Calculated properties

DFT-r2SCAN run on Zr solute at the Σ5(310)[001] STGB in fcc Cu, on a Cu site at a distance of 1.6 Å from the grain boundary plane, 1 solute atom per 0.81 nm² of boundary (remark: this method missed its lab check) finished: energy of the segregated solute minus that of the solute on a substitutional site in bulk Cu = -0.85 eV